DFT (PBEsol) gives a neutral Li vacancy (site 1 of 3) in Li3Ag3Cl5Br in P3m1 (36-atom cell) a mean outward shift of the defect site's first shell of neighbours of 0.137 Å and a largest shift of a host atom of 0.183 Å. DFT (PBE) predicts that the neutral point defect V(C) (site 1 of 2) in hexagonal tantalum(IV) carbide in P63mc (32 atoms/cell) has a mean outward shift of the defect site's first shell of neighbours of -0.159 Å and a largest shift of a host atom of 0.233 Å. PBE+D3(BJ) gives the neutral point defect V(Ga) (site 2 of 7) in triclinic ordered In0.125Ga0.875Se in P1 (32 atoms/cell) a mean outward shift of the defect site's first shell of neighbours of -0.563 Å and a largest shift of a host atom of 1.115 Å. DFT (PBE) predicts that the neutral point defect V(Nb) (site 2 of 2) in monoclinic lanthanum yttrium niobium oxide LaYNb2O8 in C2 (24 atoms/cell) has a mean outward shift of the defect site's first shell of neighbours of 0.323 Å and a largest shift of a host atom of 0.529 Å. DFT (LDA) predicts that a neutral As-on-Al antisite (site 2 of 5) in Al5GaAs2Sb4 in C2 (36-atom cell) has a mean outward shift of the defect site's first shell of neighbours of 0.099 Å and a largest shift of a host atom of 0.117 Å. DFT (PBE) gives the neutral point defect V(O) (site 1 of 4) in monoclinic ordered Mg0.875Zn0.125O in C2/m (32 atoms/cell) a mean outward shift of the defect site's first shell of neighbours of 0.013 Å and a largest shift of a host atom of 0.018 Å. DFT (r2SCAN) gives the neutral point defect B(P) in rhombohedral B2NP in R3m (28 atoms/cell) a mean outward shift of the defect site's first shell of neighbours of -0.144 Å and a largest shift of a host atom of 0.156 Å. DFT (PBEsol) predicts that the neutral point defect Cl(Ca) in novgorodovaite (CaCH2O3Cl) (32 atoms/cell) has a mean outward shift of the defect site's first shell of neighbours of 0.094 Å and a largest shift of a host atom of 0.490 Å. DFT (PBEsol) gives a neutral Sc vacancy (site 3 of 3) in Sc3InGaN5 in Cm (30-atom cell) a mean outward shift of the defect site's first shell of neighbours of 0.144 Å and a largest shift of a host atom of 0.210 Å. DFT (PBEsol) gives the neutral point defect V(Hg) (site 1 of 3) in orthorhombic ordered Mg0.2Hg0.6Zn0.2Te in Imm2 (30 atoms/cell) a mean outward shift of the defect site's first shell of neighbours of -0.318 Å and a largest shift of a host atom of 0.384 Å. DFT (PBE) predicts that the neutral point defect V(Si) in orthorhombic hafnium(IV) silicate in Cmmm (24 atoms/cell) has a mean outward shift of the defect site's first shell of neighbours of 0.337 Å and a largest shift of a host atom of 0.521 Å. PBE+D3(BJ) gives the neutral point defect Sb(Se) in rhombohedral BiSbSeTe2 in R3m (35 atoms/cell) a mean outward shift of the defect site's first shell of neighbours of -0.011 Å and a largest shift of a host atom of 0.078 Å. DFT (PBE) predicts that the neutral point defect V(In) in orthorhombic HInO2 in Pmn21 (32 atoms/cell) has a mean outward shift of the defect site's first shell of neighbours of 0.156 Å and a largest shift of a host atom of 0.237 Å. DFT (PBE) predicts that the neutral point defect V(O) (site 3 of 3) in triclinic manganese aluminum oxide MnAlO3 in P-1 (30 atoms/cell) has a mean outward shift of the defect site's first shell of neighbours of 0.067 Å and a largest shift of a host atom of 0.191 Å. DFT (LDA) predicts that the neutral point defect Si(Ge) in monoclinic ordered MgGe0.5Si0.5N2 in Pc (32 atoms/cell) has a mean outward shift of the defect site's first shell of neighbours of -0.092 Å and a largest shift of a host atom of 0.099 Å. DFT (PBEsol) gives the neutral point defect V(N) in tetragonal Zr2CN in P4/nmm (32 atoms/cell) a mean outward shift of the defect site's first shell of neighbours of 0.076 Å and a largest shift of a host atom of 0.086 Å.